When Mg4NiCu3 [P4/mmm] is calculated with r²SCAN, the heat of formation is -0.06 eV per atom. When Nb10Ge6P [P-31m] is calculated with r²SCAN, the free-carrier plasma energy without interband screening is 2.67 eV, the lowest plasmon excitation energy is 20.18 eV, the plasmonic quality factor −ε1/ε2 at 633 nm is 0.11, the solar absorptance at zero transmittance is 41 %, the luminous transmittance of a 10 nm thick film is 25 % and the spectral extent of optical hyperbolicity is 0.00 eV. We ran r²SCAN on PdAu2Sn4 [C2/m] and found that its bulk elastic modulus is 80 GPa. When La4NiGa [C2/c] is calculated with r²SCAN, the minimum lanthanum–nickel bond distance d_min is 2.69 angstrom and the minimum lanthanum–gallium bond distance d_min is 3.16 angstrom. We ran r²SCAN on VWMo [C2/m] and found that its PDOS(EF) of vanadium 3d orbitals per eV per atom of V is 0.61, its PDOS(EF) of tungsten 5d orbitals per eV per atom of W is 0.30 and its PDOS(EF) of molybdenum 4d orbitals per eV per atom of Mo is 0.30. When NaSbP2S6 [P2_1] is calculated with r²SCAN, the bulk elastic modulus is 17 GPa. We ran r2SCAN+rVV10 on Na3USn2Se6 [C2/m] and found that its minimum uranium–selenium bond distance d_min is 2.77 angstrom, its minimum tin–selenium bond distance d_min is 2.95 angstrom and its minimum sodium–selenium bond distance d_min is 2.97 angstrom. We ran r2SCAN shifted to the HSE06 gap on MgV2Te2O10 [P-1] and found that its index of refraction at 589 nm along a principal axis tilted 33° from a is 2.26, its n (λ = 589 nm, E at 55° to c) is 2.39 and its RI at 589 nm (vibration direction 33° from b) is 2.57. When Sr2Zn2SnSi [P-6m2] is calculated with r²SCAN, the minimum zinc–silicon bond distance d_min is 2.57 angstrom, the minimum zinc–tin bond distance d_min is 2.57 angstrom and the minimum strontium–zinc bond distance d_min is 3.38 angstrom. We ran r²SCAN on LiLa(CO3)2 [C2/c] and found that its lanthanum 5d occupation number per atom is 1.1, its DOS-weighted average of E − E_VBM over occupied La 5d states is -3.78 eV, its lanthanum 4f occupation number per atom is 0.2, its DOS-weighted average of E − E_VBM over occupied La 4f states is -2.27 eV, its carbon 2p occupation number per atom is 1.4 and its DOS-weighted average of E − E_VBM over occupied C 2p states is -5.82 eV. We ran r2SCAN+rVV10 on ThSe [Fm-3m] and found that its second-order elastic constant C11 is 278 GPa, its second-order elastic constant C12 is 27.0 GPa and its second-order elastic constant C44 is 5.3 GPa. When Mg8Cu2Ag [C2/m] is calculated with r²SCAN, the PDOS(EF) of copper 3d orbitals per eV per atom of Cu is 0.051 and the PDOS(EF) of silver 4d orbitals per eV per atom of Ag is 0.023. We ran r²SCAN on Eu6ReO12 [R-3] and found that its site-resolved magnetic moment (Eu) is 6.05 Bohr magnetons and its site-resolved magnetic moment (Re) is 0.06 Bohr magnetons. When TiV2Al [F-43m] is calculated with r2SCAN + SOC, the Ti orbital moment for magnetization along the a axis is -0.006 Bohr magnetons. We ran r2SCAN+U+rVV10 on TlCuMn2Cl8 [P-3] and found that its ab-plane effective electron mass is 2.0 mₑ and its electron effective mass along the c axis is 0.97 mₑ. We ran r²SCAN on ZrPd5Pt2 [Pbam] and found that its volume-normalized absorption cross section of a small nanosphere in water (400–700 nm) is 14 μm²/μm³ and its volume-normalized absorption cross section of a small nanosphere in water (700–1350 nm) is 3.1 μm²/μm³. We ran r2SCAN+rVV10 on copper monotelluride [P-3m1] and found that its second-order elastic constant C11 is 64.3 GPa, its second-order elastic constant C12 is 38.8 GPa, its second-order elastic constant C13 is 18.8 GPa, its second-order elastic constant C33 is 38.2 GPa, its second-order elastic constant C44 is 10.1 GPa and its second-order elastic constant C14 is 0.2 GPa. We ran r²SCAN on HgPu2F7 [Cmmm] and found that its minimum plutonium–fluorine bond distance d_min is 2.24 angstrom and its minimum mercury–fluorine bond distance d_min is 3.27 angstrom. When K2MnSe2 [Ibam] is calculated with r2SCAN+rVV10, the electron effective mass along the a axis is 0.39 mₑ, the electron effective mass along the c axis is 0.43 mₑ and the electron effective mass along b is 0.46 mₑ. We ran r²SCAN on Ca6Ir7Al16 [Fm-3m] and found that its shear modulus of elasticity is 76.7 GPa, its E-modulus is 191 GPa, its transverse contraction ratio is 0.24, its calculated density is 6.69 g/cm3, its bulk modulus of elasticity is 124 GPa and its universal elastic anisotropy index is 0.04. When KLi2CeCl6 [R3] is calculated with r2SCAN+U, the formation energy relative to the convex hull is 53 meV per atom and the calculated density is 2.67 g/cm3. When Th2Pd [I4/mcm] is calculated with r²SCAN, the mean Bader basin volume V_Bader of Th is 28.4 Å³ and the mean Bader basin volume V_Bader of Pd is 23.0 Å³. We ran HSE06 on FeTaNbO6 [P42nm] and found that its theoretical smallest valence-to-conduction band separation at the same k-point is 2.18 eV and its bandgap calculated with spin–orbit coupling (SOC) is 2.12 eV. When LiInZrS4 [Imma] is calculated with r²SCAN, the indium 5s occupation number per atom is 0.9, the DOS-weighted average of E − E_VBM over occupied In 5s states is -5.74 eV, the indium 5p occupation number per atom is 1.5, the zirconium 4d occupation number per atom is 2.4, the sulfur 3p occupation number per atom is 4.8 and the DOS-weighted average of E − E_VBM over occupied S 3p states is -1.81 eV.